Ca2SnBi4 [I4/mmm] by r2SCAN+rVV10 → states at the Fermi level per eV per atom of its element (Ca 3d) 0.24, states at the Fermi level per eV per atom of its element (Sn 5s) 0.043, states at the Fermi level per eV per atom of its element (Sn 5p) 0.62, states at the Fermi level per eV per atom of its element (Bi 6s) 0.040, states at the Fermi level per eV per atom of its element (Bi 6p) 0.43
Pt3In2Sn [Cmcm] by DFT (r2SCAN) → reflectance (450 nm) 44 %, reflectance (550 nm) 54 %, reflectance (633 nm) 62 %, reflectance (650 nm) 62 %
Ti2(PO4)2(SeO4) [Cc] by r2SCAN shifted to the HSE06 gap → refractive index at long wavelengths 1.84, electronic permittivity 3.37, refractive index at 589 nm 1.89, birefringence at long wavelengths 0.038, birefringence at 589 nm 0.045, Abbe number 21
Hg2H2F7 [P-1] by r2SCAN+rVV10 → volume 12 Å³ per atom